Crystal & Symmetry & System & Theory & Remark & Result \\
\hline
Y2Ni4AlSi3 & P-4m2 & neutral Al-on-Y antisite, 30-atom cell & LDA & - & N(E) within ~0.4 eV of E_F 0.568 states/eV per atom \\
Al2GaIn2B3P8 & P222 & - & PBEsol & - & electron effective mass m* 0.35 mₑ \\
Al7Ag & R-3m & (11-20) facet, 7.2 Å thick film & SOGGA & - & calculated band gap E_g 0.00 eV \\
Mn2TiO6 & P-31m & (10-10) facet, 4.1 Å thick film & PBEsol+SOC & not the ground state & calculated band gap E_g 0.00 eV \\
cubic rubidium manganese trichloride & - & neutral chlorine monovacancy (V(Cl)), 40 atoms per supercell & r2SCAN & doubtful: the run may have ended in a false, metastable or unconverged electronic or spin state & net spin magnetisation per cell 0.006 μ_B \\
Cu2USr2S5 & C2/m & - & HSE12 & - & highest spin magnetic moment among all atomic sites 1.877 μ_B \\
InHf3N & Cmcm & tin replacing indium (Sn(In)), substitution level 1/6 & r2SCAN & - & lattice constant a 3.335 angstrom; length of lattice vector b 11.74 angstrom; length of lattice vector c 9.027 angstrom; avg. dopant–NN distance (11 neighbors) 3.082 angstrom; relative variation of the volume per atom -0.153 % \\
GaInSe3 & Cmc21 & - & PET-OMat-S+D3(BJ) (machine-learned potential) & without LO-TO splitting & highest phonon wavenumber at q = 0 (without LO–TO splitting) 268 cm-1 \\
Co4InSe8 & F-43m & - & HISS & - & N(E) within ~0.4 eV of E_F 0.295 states/eV per atom \\
ZrTi2N3 & P-3m1 & Bi substituting for Zr, 1 in 8 & PBEsol & - & N(E) within ~0.4 eV of E_F 0.391 states/eV per atom \\
Mo3WTa2N4 & P4mm & - & r2SCAN & - & N(E) within ~0.4 eV of E_F 0.290 states/eV per atom \\
Al7P4Sb3 & R3 & - & vdW-DF2 & - & cell volume per atom 25.6 Å³ per atom \\
WAs2 & C2/m & - & r²SCAN+rVV10 & - & N(E) within ~0.4 eV of E_F 0.378 states/eV per atom \\
Y2RhGa6 & P-3 & neutral Rh-on-Y antisite, 27-atom cell & HSE06 & - & N(E) within ~0.4 eV of E_F 0.373 states/eV per atom \\
InCuLa & P-62m & (10-10) facet, 6.4 Å thick film & r²SCAN+SOC & doubtful: it includes the strain energy of another functional's geometry & surface formation energy 1.14 J/m² \\
In2AlCu3Y3 & Amm2 & - & PET-OMat-S (machine-learned potential) & - & cell volume per atom 20.5 Å³ per atom \\
Sn3Au3K & Pmmn & (100) facet, 9.3 Å thick film & PET-OMAD-S (machine-learned potential) & - & surface formation energy 0.54 J/m² \\
Mn3Ir & Pm-3m & (111) surface, 4.1 Å film & MACE-MPA-0 (machine-learned potential) & - & surface formation energy 1.95 J/m² \\
GaLa6Sb2 & - & thin (10-10)-oriented layer, approximately 15 Å thick, indexed in the unit cell of the ordered structure & PBEsol & - & work function Φ 2.94 eV \\
VHf2Nb3GeSi2 & Amm2 & - & r2SCAN & - & formation energy from the elements -0.54 eV per atom \\
epsilon-tantalum mononitride & P-62m & (10-10) facet, 7.5 Å thick film & r2SCAN & - & surface formation energy 2.93 J/m² \\
delafossite copper(I) aluminate & R-3m & antimony replacing copper (Sb(Cu)), substitution level 1/13 & vdW-DF-cx & - & net spin magnetisation per cell 1.999 μ_B; highest spin magnetic moment among all atomic sites 0.326 μ_B \\
Ir2FeNb & P4/mmm & neutral iron-on-iridium antisite (Fe(Ir)), 32 atoms per supercell & PBEsol+DMFT & - & largest local d moment surviving at long times in the paramagnet 1.396 μ_B; largest equal-time local magnetic moment of any d shell 2.196 μ_B \\
Ti3MoPt & Cmcm & (010) surface, 7.9 Å film & HSE06 & - & N(E) within ~0.2 eV of E_F 0.749 states/eV per atom \\